According to PBEsol+DMFT, Rh2CoSb [I4/mmm] has a calculated energy gap of 0.00 eV.
According to MACE-MPA-0 (machine-learned potential), Ca4BiTeSBr [I-4m2] has a Voigt–Reuss–Hill shear modulus of 22.55 GPa, a Young's modulus (Voigt–Reuss–Hill average) of 56.00 GPa, a highest Γ-point phonon frequency of the simulation cell of 199.8 cm-1, a mixing energy relative to Ca4BiTe2Br and Ca4BiS2Br in the I4/mmm structure of 3.085 meV per atom, a Poisson's ratio (Hill) of 0.241 and a polycrystalline longitudinal elastic wave velocity vl of 3.985 km/s.
At the r²SCAN+D4+SOC level, ordered GaSb0.2As0.8 [I-4m2] shows an electron band mass of 0.04 m_e.
At the r²SCAN level, FeCoPt2 [P4/mmm] shows a N(E) within ~0.4 eV of EF of 0.485 states/eV per atom, a spin polarization near EF of -39.31 %, a highest Γ-point phonon frequency of the simulation cell of 244.2 cm-1 and a maximum local spin moment of 3.379 Bohr magnetons.